crystal & symmetry & system & functional & remark & result \\
\hline
φ-AgIn2 & I4/mcm & - & RPBE + Boltzmann transport & the same calculation in r2SCAN missed its lab check & a-axis phonon-limited resistivity at 295 K 15.1 μΩ·cm; electrical resistivity due to phonon scattering at 295 K, current along c 18.2 μΩ·cm; directionally averaged electron-phonon resistivity at 295 K 16.0 μΩ·cm \\
o-HfO$_{2}$ & #29 & point defect V$_{\mathrm{O}}$, O sublattice position coordinated by 4 Hf atoms, mean separation 2.18 Å, total spin magnetization 0 μB (charge state 0), 1 μB (charge state -1) & HISS & such values missed their lab check & photoluminescence linewidth at 0 K for recombination of a valence-band hole with the defect in charge state -1 0.49 eV \\
Co & #225 & unsupported (111) film with a thickness of 1.2 nm, made, 6-atomic-layer-thick film & RPBE on rescaled PBEsol geometries & - & highest atom-resolved magnetic moment 1.77 Bohr magnetons; minimum local magnetic moment (negative if antiparallel to the largest) 1.70 Bohr magnetons; net magnetic moment per 6-atom cell (sum of atomic moments) 10.38 Bohr magnetons \\
amorphous In-Ga-Zn-O (In:Ga:Zn = 2:1:2) & - & O atom (bonded to 1 In, 1 Ga and 2 Zn; 2.79 Å from the defect) at an O vacancy holding one H (charge +1; as H on metal; the missing O was bonded to 1 In, 1 Ga and 1 Zn; nearest metals Ga at 1.8 Å, Zn at 1.9 Å, In at 2.2 Å, In at 3.5 Å and Ga at 3.5 Å) & LAK on r2SCAN geometries & such values missed their lab check; a learned potential made the glass & ¹⁷O quadrupole coupling constant (C_Q) 3.19 MHz \\
gaseous SiMe3(StBu) & - & name: (tert-butanethiolato)trimethylsilane & ωB97M-V//ωB97X-D3(BJ) & not checked against measurements & IP_vert 8.43 eV; first adiabatic ionization energy 8.12 eV; electron affinity (adiabatic, anion in loosely held pieces) 0.05 eV \\
Al$_{0.75}$Sc$_{0.25}$N:Ca,Hf (2.08 and 2.08 cat%, respectively), layered hexagonal structure with the layers fixed flat & - & cell and ions relaxed to zero stress, single Al$_{34}$Sc$_{12}$HfCaN$_{48}$ SQS cell & LDA & not checked against measurements & energy relative to the wurtzite-type (B4) structure 65.4 meV per formula unit \\
Ti substituting for Cu at the (112)[1$\bar{1}$0] symmetric tilt grain boundary in θ-CuAl$_{2}$ & - & number of solute atoms per unit GB area = 1.21 nm⁻² & r²SCAN & may include another fault beside the boundary; a lower structure may exist & shortest Ti–Cu interatomic distance 2.56 angstrom; shortest Ti–Al interatomic distance 2.62 angstrom; Δδ$_{n}$ (normal expansion, relative to clean GB) 0.07 angstrom \\
sphalerite (ZnS) & - & point defect P$_{\mathrm{S}}$, energetically preferred configuration in each charge state & DD-r2SCAN & not checked against measurements & triply degenerate eigenvalue of the elastic dipole tensor (q = -1, E$_{F}$ = E$_{v}$, > 0 for dilatation of the crystal) 0.9 eV \\